According to r2SCAN+rVV10, a bilayer of α-In2Se3-type Ga2Se3 (fourfold side down) in AbBcA CbBaC stacking (site letters run upward through the stack, cations lowercase and anions uppercase) (remark: not checked against measurements) has an energy relative to AbBcA BaAcB stacking of 1.78 meV per unit cell, an electrostatic potential step (vacuum above minus below) of -2517.5 mV and an electron transfer from the lower layer to the upper of -1.12 ×10¹² cm⁻².